{"compound": "ZrS2I2", "system": "sheet", "method": "HSE12", "theoretical maximum gap around the Fermi energy [eV]": 2.721, "theoretical gap between the highest occupied and lowest unoccupied levels [eV]": 2.721}